First-principles data

When an O atom (bonded to 3 Ga; 3.03 Å from the defect) at an O vacancy with one H 2.2 Å away (charge -1; as H on metal; the missing O was bonded to 3 Ga; the metals nearest to the vacant site are Ga at 1.5 Å, Ga at 1.6 Å, Ga at 2.2 Å, In at 3.2 Å and Ga at 3.4 Å) in a-In-Ga-O (cation ratio In:Ga = 1:5) is calculated with LAK on r2SCAN geometries (remark: such values missed their lab check; a learned potential made the glass; metals trap two of the electrons, and in HSE06 such forms are almost never as stable as charge +1), the quadrupole coupling C_Q of ¹⁷O is 4.51 MHz. We ran HISS on N-on-O substitution close to the Al₂O₃/Al₀.₂₅Ga₀.₇₅N(0001) heterointerface (2.8 Å into the amorphous Al2O3 from interface 1, the Ga face, (0001), of Al0.25Ga0.75N against Al2O3, at a site bonded to 4 Al, Fermi level at the VBM of Al0.25Ga0.75N, against N2 molecules and O2 molecules) (remark: one site in one model; includes a wider rearrangement of the stack; its depth differs with its charge; not checked against measurements) and found that its formation energy (charge +1) is 3.18 eV. When ferroelectric orthorhombic (Pca2_1) Hf₀.₅Zr₀.₅O₂(111) sandwiched between short-circuited Ir(111) electrodes (6 cation planes thick, ordered alloy, fcc Ir strained to fit the film, abrupt single-domain model, polarization counted from cubic fluorite, with 1/2 O removed and 1/2 N added for each outermost cation at its top interface) is calculated with PBEsol with a finer k-mesh on r2SCAN+rVV10 geometries (remark: not checked against measurements), the energy difference between the polarities (polarized up minus down) is 0.03 J/m². We ran rev-vdW-DF2//r2SCAN+rVV10 on the etch step SF4(g) → F (on 1 W) + SF3 (on 1 O) (SF4 breaking its S-F bond) on clean m-WO₃(001) (1.08 nm² cell) (remark: not checked against measurements; a higher saddle may lie on the way) and found that its activation barrier (from the adsorbed state) is 1.21 eV, its transition-state energy (relative to the separated reactants) is 0.44 eV, its reverse barrier is 0.60 eV and its overall barrier (largest rise from any state to a later one) is 1.21 eV. We ran HSE06 ΔSCF on r2SCAN+rVV10 geometries on a C atom (in a molecule with no bond to the surface; bonded to 4 C) of intact adsorbed dicobalt hexacarbonyl tert-butylacetylene on β-Si₃N₄(0001) surface with 6.0 NH₂ and 6.0 NH groups per nm² (coverage 0.67 per nm²) (remark: not checked against measurements) and found that its core-level C 1s binding-energy shift (relative to C bonded to 4 C in gaseous CCTBA) is -0.89 eV. We ran r2SCAN on Ta [Im3̄m, No. 229] (in shear on (123) along [-1-11], other stresses relaxed) (remark: not checked against measurements; approximate; only a few wavevectors were tested) and found that its true stress at the first instability (by a soft phonon) is 6.12 GPa and its engineering shear strain at the first instability is 16.7 %. We ran r2SCAN on HSE06 geometries on a substitutional Mg impurity at the Al site complexed with an Al monovacancy in theta-Al₂O₃ (charge -1, spin 3/2, on the Al site with 4 O at a mean 1.77 Å and the Al site with 6 O at a mean 1.93 Å, about Cs symmetry, nucleus: Mg with 6 O at 1.99 to 2.15 Å, part of the defect, 3.56 Å from the atom with the most spin) (remark: the ground state is unsure) and found that its quadrupole coupling eQVzz/h of ²⁵Mg is -4.58 MHz and its net spin on the atom (in its Voronoi cell) is -0.001 electrons. We ran HISS on a Si vacancy with added H near the interface of Si3N4 on Si(001) (3.8 Å into the Si from interface 1) (remark: one site in one model; the passivant doesn't stay bonded at the defect; includes a wider rearrangement of the stack; the same calculation in HSE06 missed its lab check) and found that its transition level above valence band of Si (+1/0) is 0.83 eV. We ran DD-PBE0 on HSE06 geometries on a substitutional F impurity at the O site complexed with a substitutional N impurity at the O site in hafnon (HfSiO₄) (charge +1, spin 1/2, about Cs symmetry, nucleus: O with 1 Si at 1.62 Å and 2 Hf at 2.12 to 2.27 Å, 2.85 Å from the atom with the most spin, mean of 2 alike) and found that its isotropic ¹⁷O hyperfine coupling a is -2.00 MHz, its axial ¹⁷O hyperfine coupling b (A∥ = a + 2b) is -2.36 MHz, its quadrupole coupling eQVzz/h of ¹⁷O is -2.87 MHz and its net spin on the atom (in its Voronoi cell) is 0.011 electrons. When a surface Mg atom (bonded to 5 O, and to Al of the adsorbate; 0.1 Å below the adsorbate-free surface's top heavy atom; one of 2 alike) beside the adsorbed product of the step AlMe3 → AlMe2* + Me* on bare (100) face of MgO (coverage 0.71 per nm²) is calculated with PBEsol ΔSCF on r2SCAN+rVV10 geometries (remark: its lab check passed, but had no case like this; the product may have lower forms), the core-level Mg 2p3/2 binding-energy shift (relative to the substrate's own line) is 0.43 eV. We ran ωB97M-V//ωB97X-D3(BJ) on gaseous TiH3 (name: titanium trihydride) and found that its adiabatic electron affinity is 1.21 eV. We ran r2SCAN on HSE06 geometries on Ti on Hf's site next to interstitial O in HfO2 [Pca21] (charge +1, spin 1/2, about C1 symmetry, nucleus: Ti with 8 O at 1.91 to 2.70 Å, part of the defect, 2.16 Å from the atom with the most spin) (remark: this charge is never the stable one; the electron may be partly the host's own) and found that its net spin on the atom (in its Voronoi cell) is -0.013 electrons.